Calculated properties

- Sr$_3$Y$_3$ScTe$_8$ (R$\bar{3}$m): r2SCAN+rVV10 plasma frequency 2.79 eV, RMS Fermi velocity 5.47 ×10⁵ m/s, interconnect figure of merit ρλ 35.9 ×10⁻¹⁶ Ω m², plasma frequency along the direction where it is lowest 2.47 eV, highest plasma frequency ω$_p$ in any direction 2.93 eV, product of resistivity and electron mean free path along the most favourable axis 33.6 ×10⁻¹⁶ Ω m²
- FeRh$_5$Pt$_2$ (I4/mmm): DFT (r2SCAN) plasma frequency 4.28 eV, RMS Fermi velocity 3.00 ×10⁵ m/s, interconnect figure of merit ρλ 8.98 ×10⁻¹⁶ Ω m², plasma frequency along the direction where it is lowest 3.10 eV, highest plasma frequency ω$_p$ in any direction 4.76 eV, product of resistivity and electron mean free path along the most favourable axis 7.56 ×10⁻¹⁶ Ω m²
- IrPt$_3$Zn$_4$ (P4/mmm): DFT (r2SCAN) plasma frequency 6.69 eV, RMS Fermi velocity 9.12 ×10⁵ m/s, interconnect figure of merit ρλ 10.5 ×10⁻¹⁶ Ω m², plasma frequency along the direction where it is lowest 6.67 eV, highest plasma frequency ω$_p$ in any direction 6.74 eV, product of resistivity and electron mean free path along the most favourable axis 10.4 ×10⁻¹⁶ Ω m²
- Mg$_5$Pd$_2$ZnIn$_2$ (P4/mbm): DFT (r2SCAN) plasma frequency 5.60 eV, RMS Fermi velocity 8.92 ×10⁵ m/s, interconnect figure of merit ρλ 15.3 ×10⁻¹⁶ Ω m², plasma frequency along the direction where it is lowest 4.12 eV, highest plasma frequency ω$_p$ in any direction 7.74 eV, product of resistivity and electron mean free path along the most favourable axis 8.92 ×10⁻¹⁶ Ω m²